Simulation summary

r2SCAN meta-GGA predicts that Ag8ZnAl4 in C2/m has a resistivity times mean free path along worst axis of 12.6 ×10⁻¹⁶ Ω m².
r2SCAN meta-GGA predicts that Y3Ni4In7 in C2/m has a formation energy of -0.44 eV/atom.
r2SCAN meta-GGA predicts that YIrIn2 in Cmcm has a shear modulus of 34.7 GPa, a Young's modulus of 93.7 GPa, a Poisson ratio of 0.35, a density of 9.71 g/cm³, a hydrostatic bulk modulus of 103 GPa and a universal anisotropy index of 1.7.
r2SCAN meta-GGA predicts that KRu(SO4)2 in C2/m has a nearest neighbours (S–O) of 1.44 Å, a nearest neighbours (Ru–O) of 2.03 Å and a nearest neighbours (K–O) of 2.82 Å.
r2SCAN + spin-orbit coupling gives Sr3CdPtO6 in R-3c a valence spin splitting of 0.00 meV, a valence spin splitting coefficient α of 0.00 eV Å, a conduction spin splitting of 0.00 meV and a conduction spin splitting coefficient α of 0.00 eV Å.
HSE06 hybrid DFT gives Ge2IBr3 in C2/m a computed band gap of 2.73 eV.
r2SCAN meta-GGA gives Sc4CoIr2Zn in R-3m a volume of 16.8 Å³/atom.
r2SCAN meta-GGA predicts that PbCrIO6 in P312 has a field gradient Vzz (Pb) of -12.9 ×10²¹ V/m², a field gradient's asymmetry (Pb) of 0.01, a field gradient Vzz (Cr) of 1.41 ×10²¹ V/m², a field gradient's asymmetry (Cr) of 0.03, a quadrupole coupling size (Cr) of 5.10 MHz and a highest NQR line (Cr) of 2.55 MHz.